Within r²SCAN, BaAl3Ge3 in Pm-3n is found to have an E_form of -0.3 eV atom⁻¹.